First-principles data

K2Ag2SiS4 in Fddd, orthorhombic / DFT (r2SCAN) / energy separation between the two highest valence bands 0.10 eV
C6H10O6 in C2, monoclinic / r2SCAN+rVV10 / energy separation between the two highest valence bands 0.11 eV
La2Ag2O2SeS in P4mm, tetragonal / DFT (r2SCAN) / energy separation between the two highest valence bands 0.00 eV
SiI2Br in C2/m, monoclinic / r2SCAN+rVV10 / energy separation between the two highest valence bands 0.01 eV
LiNbF6 in R-3 / DFT (r2SCAN) / energy separation between the two highest valence bands 0.00 eV
FrSnBr3 in Pm-3m, cubic / r2SCAN+rVV10 / energy separation between the two highest valence bands 2.96 eV
C16H12Br2N4O in Fdd2, orthorhombic / r2SCAN+rVV10 / energy separation between the two highest valence bands 0.00 eV
C17H17N3OS in P-1, triclinic / r2SCAN+rVV10 / energy separation between the two highest valence bands 0.03 eV
C13H24N2O in P2/c, monoclinic / r2SCAN+rVV10 / energy separation between the two highest valence bands 0.00 eV
TlPmMgBr6 in P-31c, trigonal / r2SCAN+rVV10 / energy separation between the two highest valence bands 0.45 eV
ordered Sn0.5Si3.5N5 in Pc, monoclinic / DFT (r2SCAN) / energy separation between the two highest valence bands 0.17 eV
CsKHgO2 in I4mm, tetragonal / DFT (r2SCAN) / energy separation between the two highest valence bands 0.00 eV
BaZnOSe in Cmcm, orthorhombic / DFT (r2SCAN) / energy separation between the two highest valence bands 0.30 eV
RaPd2S4 in P21/m / DFT (r2SCAN) / energy separation between the two highest valence bands 0.14 eV
NASICON-type CsHf2(PO4)3 / DFT (r2SCAN) / energy separation between the two highest valence bands 0.00 eV
HgC3NH4Br2 in P-1, triclinic / r2SCAN+rVV10 / energy separation between the two highest valence bands 0.11 eV
C14H13NO6 in P-1, triclinic / r2SCAN+rVV10 / energy separation between the two highest valence bands 0.00 eV
Ba4SbSe2Br in I4/mmm, tetragonal / r2SCAN+rVV10 / energy separation between the two highest valence bands 0.00 eV
BaAu2F8 in I-4, tetragonal / DFT (r2SCAN) / energy separation between the two highest valence bands 0.00 eV
Cs2CeAc2S6 in C2/m, monoclinic / r2SCAN+rVV10 / energy separation between the two highest valence bands 0.09 eV
Tl4SmDy3S8 in R-3m, rhombohedral / r2SCAN+rVV10 / energy separation between the two highest valence bands 0.70 eV
CaRhIO6 in P-31c / DFT (r2SCAN) / energy separation between the two highest valence bands 0.00 eV
CsSrBiBr6 in P312 / r2SCAN+rVV10 / energy separation between the two highest valence bands 0.31 eV
Nd2NCl2F in Ibam, orthorhombic / DFT (r2SCAN) / energy separation between the two highest valence bands 0.30 eV
Tl2HfI5Br in I4mm / r2SCAN+rVV10 / energy separation between the two highest valence bands 0.00 eV
ordered Hf0.5Ti0.5O2 in Cmmm, orthorhombic / DFT (r2SCAN) / energy separation between the two highest valence bands 0.41 eV
(C6H18N2)Cl2 in P-1, triclinic / r2SCAN+rVV10 / energy separation between the two highest valence bands 0.00 eV
HoYO2Te in P21/m, monoclinic / DFT (r2SCAN) / energy separation between the two highest valence bands 0.25 eV
magnesium aluminium oxide in R3m, rhombohedral / DFT (r2SCAN) / energy separation between the two highest valence bands 0.00 eV
K3Tl3CaBr8 in R-3m / r2SCAN+rVV10 / energy separation between the two highest valence bands 0.09 eV
C10H16O4 in P-1, triclinic / r2SCAN+rVV10 / energy separation between the two highest valence bands 0.04 eV
LaNb2O6Cl in Pnma / DFT (r2SCAN) / energy separation between the two highest valence bands 0.00 eV